Simulation summary

We ran HSE06@PBE on SnWO5 [No. 107] and found that its calculated smallest direct gap is 3.985 eV.
Measurements on SiC (3C, F-43m) find a smallest direct gap of 6.0 eV (298 K). When 2H-SiC [P63mc] is calculated with DFT-PBE, the calculated smallest direct gap is 3.951 eV.
We ran rSCAN on In2GaP2As [No. 156] and found that its calculated smallest direct gap is 0.417 eV.
We ran PBE0@PBE on AlB5N6 [No. 155] (+2% biaxial strain in the (0001) plane) and found that its calculated smallest direct gap is 5.787 eV.
We ran HSE06@PBE on W2S3Te [No. 26] (-3.6% uniaxial strain along [100]) and found that its calculated smallest direct gap is 1.606 eV.
When GaAl5Sb6 [Pm] (+2.25% shear strain between [010] and [100]) is calculated with HSE06@PBE, the calculated smallest direct gap is 1.414 eV.
We ran HSE06@PBE on MgCd2HgSe4 [No. 25] and found that its calculated smallest direct gap is 1.236 eV.
When MgZnAl4O8 [No. 8] (-1.5% biaxial strain in the (001) plane) is calculated with DFT-r2SCAN, the calculated smallest direct gap is 4.160 eV.